## second transition state in the aqueous oxidation of the Si-Si bond of Si(SiH3)(CH3)(OH)-SiH3 (a cluster model of silicon with carbon) by peracetic acid, 3 further explicit waters, etchant at 1 mol/L, multistep oxidation; at this point: Si-O forms, Si-Si breaks, O-O breaks and H transfer
B3LYP-D4/C-PCM results
Si-Si distance (bond to the leaving group): 2.451 Å
magnitude of the imaginary frequency: 488 cm-1

## the third transition state in the aqueous cleavage of the Si-Si bond of Si(OSiH3)(SiH3)2-SiH3 (a cluster model of silicon under its native oxide) by water, 3 further explicit waters, in pure water, associative path; at this point: 3 H transfers
B3LYP-D4/C-PCM results
Si-Si distance (bond to the leaving group): 3.995 Å
magnitude of the imaginary frequency: 887 cm-1

## second transition state in the aqueous cleavage of the Si-Si bond of Si(SiH3)F2-SiH3 (a cluster model of silicon) by OH⁻, 3 further explicit waters, etchant at 1 mol/L, associative path; at this point: Si-Si breaks
B3LYP-D4/C-PCM results
Si-Si distance (bond to the leaving group): 3.247 Å
magnitude of the imaginary frequency: 96 cm-1

## first transition state in the aqueous cleavage of the Si-Si bond of Si(SiH3)2F-SiH3 (a cluster model of silicon) by HF, 3 further explicit waters, etchant at 1 mol/L, associative path; at this point: Si-F forms and H transfer
B3LYP-D4/C-PCM results
Si-Si distance (bond to the leaving group): 2.344 Å
magnitude of the imaginary frequency: 494 cm-1
Si-F distance (forming bond): 2.320 Å
angle between the forming bond and the bond to the leaving group: 78 degrees

## the second transition state in the aqueous oxidation of the Si-Si bond of Si(SiH3)(OH)2-SiH3 (a cluster model of silicon) by H2O2 with HF, 3 further explicit waters, etchant at 1 mol/L, its parts already together, multistep oxidation; at this point: Si-O forms, Si-Si breaks, O-O breaks and 2 H transfers
B3LYP-D4/C-PCM results
Si-Si distance (bond to the leaving group): 2.453 Å
magnitude of the imaginary frequency: 414 cm-1

## gas-phase reaction Ru(C2H5)Cp(CO) + Si(OH)3(Si(OH)3) → Ru(Si(OH)3)2(C2H5)Cp(CO), second reactant: a molecular model of an oxygen vacancy, which is an Si-Si bond; surface modeled: silica
ωB97X-D3(BJ) results
Si-Si distance (broken bond, in the product): 2.97 Å
Si-Si Mayer bond order (broken bond, in the product): 0.13
Ru-Si distance (shorter new bond in the product): 2.35 Å
Ru-Si Mayer bond order (shorter new bond in the product): 0.79
Ru-Si distance (longer new bond in the product): 2.38 Å
Ru-Si Mayer bond order (longer new bond in the product): 0.81

## first intermediate in the aqueous cleavage of the Si-Si bond of Si(GeH3)(SiH3)(OH)-SiH3 (a cluster model of SiGe) by OH⁻, 3 further explicit waters, etchant at 1 mol/L, associative path; at this point: adduct
B3LYP-D4/C-PCM results
Si-Si distance (bond to the leaving group): 2.346 Å

## first transition state in the aqueous cleavage of the Si-Si bond of Si(OH)3-SiH3 (a cluster model of silicon) by water (helped by ethylenediamine), 3 further explicit waters, etchant at 1 mol/L, associative path; at this point: Si-O forms and 2 H transfers
B3LYP-D4/C-PCM results
Si-Si distance (bond to the leaving group): 2.359 Å
magnitude of the imaginary frequency: 498 cm-1
Si-O distance (forming bond): 1.993 Å
angle between the forming bond and the bond to the leaving group: 84 degrees

## first intermediate in the aqueous cleavage of the Si-Si bond of Si(SiH3)2(OH)-SiH3 (a cluster model of silicon) by HF, 6 further explicit waters, etchant at 1 mol/L, associative path; at this point: adduct
B3LYP-D4/C-PCM results
Si-Si distance (bond to the leaving group): 2.439 Å
Si-F distance (new bond): 1.930 Å
angle between the new bond and the bond to the leaving group: 177 degrees

## first intermediate in the aqueous cleavage of the Si-Si bond of SiH2(OH)-SiH2OH (a cluster model of silicon) by HF2⁻, 3 further explicit waters, etchant at 1 mol/L, associative path; at this point: adduct
B3LYP-D4/C-PCM results
Si-Si distance (bond to the leaving group): 2.363 Å
Si-F distance (new bond): 1.819 Å
angle between the new bond and the bond to the leaving group: 89 degrees

## second transition state in the aqueous cleavage of the Si-Si bond of SiH2(OH)-SiH3 (a cluster model of silicon) by HF2⁻, 3 further explicit waters, etchant at 1 mol/L, associative path; at this point: Si-Si breaks
B3LYP-D4/C-PCM results
Si-Si distance (bond to the leaving group): 3.048 Å
magnitude of the imaginary frequency: 99 cm-1

## second transition state in the aqueous oxidation of the Si-Si bond of Si(SiH3)2(OH)-SiH3 (a cluster model of silicon) by ClO⁻, 3 further explicit waters, etchant at 1 mol/L, multistep oxidation; at this point: Si-O forms, Si-Si breaks and O-Cl breaks
B3LYP-D4/C-PCM results
Si-Si distance (bond to the leaving group): 2.388 Å
magnitude of the imaginary frequency: 291 cm-1
Si-O distance (forming bond): 2.834 Å
angle between the forming bond and the bond to the leaving group: 40 degrees

## the second transition state in the aqueous cleavage of the Si-Si bond of Si(OH)3-SiH3 (a cluster model of silicon) by F⁻, 3 further explicit waters, etchant at 1 mol/L, associative path; at this point: Si-Si breaks
B3LYP-D4/C-PCM results
Si-Si distance (bond to the leaving group): 3.102 Å
magnitude of the imaginary frequency: 136 cm-1

## the first intermediate in the aqueous cleavage of the Si-Si bond of Si(AsH2)(SiH3)(OH)-SiH3 (a cluster model of silicon with arsenic) by OH⁻, 3 further explicit waters, etchant at 1 mol/L, associative path; at this point: adduct
B3LYP-D4/C-PCM results
Si-Si distance (bond to the leaving group): 2.347 Å

## second intermediate in the aqueous cleavage of the Si-Si bond of SiH(OH)-SiH2 in the ring SiH(OH)(SiH2)3 (a cluster model of amorphous silicon) by HF2⁻, 3 further explicit waters, etchant at 1 mol/L, associative path; at this point: with the bond broken and a new group on the center
B3LYP-D4/C-PCM results
Si-Si distance (bond to the leaving group): 4.170 Å
Si-F distance (new bond): 1.643 Å
angle between the new bond and the bond to the leaving group: 154 degrees

## second intermediate in the aqueous cleavage of the Si-Si bond of Si(SiH3)2(OH)-SiH3 (a cluster model of silicon) by water, 4 further explicit waters, in pure water, associative path; at this point: adduct
B3LYP-D4/C-PCM results
Si-Si distance (bond to the leaving group): 2.465 Å

## second transition state in the aqueous cleavage of the Si-Si bond of Si(SiH3)3-SiH3 (a cluster model of silicon) by HF, 3 further explicit waters, etchant at 1 mol/L, associative path; at this point: Si-Si breaks and 2 H transfers
B3LYP-D4/C-PCM results
Si-Si distance (bond to the leaving group): 3.554 Å
magnitude of the imaginary frequency: 88 cm-1

## second intermediate in the aqueous cleavage of the Si-Si bond of Si(OH)3-SiH3 (a cluster model of silicon) by NH2O⁻, 3 further explicit waters, etchant at 1 mol/L, associative path; at this point: with the bond broken and a new group on the center
B3LYP-D4/C-PCM results
Si-Si distance (bond to the leaving group): 4.110 Å

## intermediate in the aqueous oxidation of the Si-Si bond of SiH2(OH)-Si(GeH3)3 (a cluster model of SiGe) by HO2⁻, 3 further explicit waters, etchant at 1 mol/L, multistep oxidation; at this point: adduct
B3LYP-D4/C-PCM results
Si-Si distance (bond to the leaving group): 2.388 Å

## the first transition state in the aqueous cleavage of the Si-Si bond of SiH2(SiH3)-SiH3 (a cluster model of silicon) by HO2⁻ (keeping its O-O bond), 3 further explicit waters, etchant at 1 mol/L, associative path; at this point: Si-O forms
B3LYP-D4/C-PCM results
Si-Si distance (bond to the leaving group): 2.342 Å
magnitude of the imaginary frequency: 89 cm-1
Si-O distance (forming bond): 2.347 Å
angle between the forming bond and the bond to the leaving group: 86 degrees

## first transition state in the aqueous oxidation of the Si-Si bond of Si(OH)3-SiH3 (a cluster model of silicon) by H2O2 with F⁻, 3 further explicit waters, etchant at 1 mol/L, its parts already together, multistep oxidation; at this point: Si-O forms and 2 H transfers
B3LYP-D4/C-PCM results
Si-Si distance (bond to the leaving group): 2.356 Å
magnitude of the imaginary frequency: 525 cm-1
Si-O distance (forming bond): 2.007 Å
angle between the forming bond and the bond to the leaving group: 82 degrees

## second transition state in the aqueous cleavage of the Si-Si bond of Si(SiH3)F2-SiH3 (a cluster model of silicon) by H3PO4, 3 further explicit waters, etchant at 1 mol/L, associative path; at this point: Si-Si breaks and 2 H transfers
B3LYP-D4/C-PCM results
Si-Si distance (bond to the leaving group): 3.030 Å
magnitude of the imaginary frequency: 127 cm-1

## second intermediate in the aqueous cleavage of the Si-Si bond of Si(SiH3)2(OH)-SiH3 (a cluster model of silicon) by NH2O⁻, 3 further explicit waters, etchant at 1 mol/L, associative path; at this point: with the bond broken and a new group on the center
B3LYP-D4/C-PCM results
Si-Si distance (bond to the leaving group): 4.051 Å

## the second transition state in the aqueous oxidation of the Si-Si bond of SiH2(OH)-SiH3 (a cluster model of silicon) by HO2⁻, 3 further explicit waters, etchant at 1 mol/L, multistep oxidation; at this point: Si-O forms, Si-Si breaks, O-O breaks and H transfer
B3LYP-D4/C-PCM results
Si-Si distance (bond to the leaving group): 2.482 Å
magnitude of the imaginary frequency: 394 cm-1

## gas-phase formation of SiHCl2SiCl3 and HCl from SiCl4 and SiH2Cl2 by silylation
ωB97X-D3(BJ) results
Si-Si distance (new bond in the first product): 2.31 Å
Si-Si Mayer bond order (new bond in the first product): 0.90
Hirshfeld charge on the Si at the reaction site in the first product: 0.25 e
H-Cl distance (new bond in the second product): 1.28 Å
H-Cl Mayer bond order (new bond in the second product): 0.99

## first transition state in the aqueous cleavage of the Si-Si bond of SiH(OH)-SiH2 in the ring SiH(OH)(SiH2)3 (a cluster model of amorphous silicon) by F⁻, 3 further explicit waters, etchant at 1 mol/L, associative path; at this point: Si-F forms
B3LYP-D4/C-PCM results
Si-Si distance (bond to the leaving group): 2.352 Å
magnitude of the imaginary frequency: 108 cm-1
Si-F distance (forming bond): 2.134 Å
angle between the forming bond and the bond to the leaving group: 87 degrees

## intermediate in the aqueous oxidation of the Si-Si bond of SiH-Si across the dimer of a nine-atom cage cut from Si(100) and capped with H (a cluster model of silicon) by H2O2, 3 further explicit waters, etchant at 1 mol/L, multistep oxidation; at this point: with the bond whole
B3LYP-D4/C-PCM results
Si-Si distance (bond to the leaving group): 2.379 Å

## the first transition state in the aqueous cleavage of the Si-Si bond of Si(OSiH3)3-SiH3 (a cluster model of silicon under its native oxide) by water, 3 further explicit waters, in pure water, associative path; at this point: Si-O forms and 2 H transfers
B3LYP-D4/C-PCM results
Si-Si distance (bond to the leaving group): 2.350 Å
magnitude of the imaginary frequency: 617 cm-1
Si-O distance (forming bond): 1.815 Å
angle between the forming bond and the bond to the leaving group: 91 degrees

## third transition state in the aqueous cleavage of the Si-Si bond of SiH(SiH3)2-SiH3 (a cluster model of silicon) by water (helped by ethylenediamine), 3 further explicit waters, etchant at 1 mol/L, associative path; at this point: H transfer
B3LYP-D4/C-PCM results
Si-Si distance (bond to the leaving group): 5.694 Å
magnitude of the imaginary frequency: 1159 cm-1

## the second transition state in the aqueous cleavage of the Si-Si bond of SiH2(OH)-SiH2OH (a cluster model of silicon) by HF2⁻, 3 further explicit waters, etchant at 1 mol/L, associative path; at this point: Si-Si breaks
B3LYP-D4/C-PCM results
Si-Si distance (bond to the leaving group): 3.047 Å
magnitude of the imaginary frequency: 114 cm-1

## second transition state in the aqueous cleavage of the Si-Si bond of Si(GeH3)2(OH)-SiH3 (a cluster model of SiGe) by F⁻, 3 further explicit waters, etchant at 1 mol/L, associative path; at this point: Si-Si breaks
B3LYP-D4/C-PCM results
Si-Si distance (bond to the leaving group): 3.689 Å
magnitude of the imaginary frequency: 39 cm-1

## first transition state in the aqueous cleavage of the Si-Si bond of Si(SiH3)F2-SiH3 (a cluster model of silicon) by HF, 4 further explicit waters, etchant at 1 mol/L, associative path; at this point: Si-F forms and H transfer
B3LYP-D4/C-PCM results
Si-Si distance (bond to the leaving group): 2.347 Å
magnitude of the imaginary frequency: 105 cm-1
Si-F distance (forming bond): 2.489 Å
angle between the forming bond and the bond to the leaving group: 74 degrees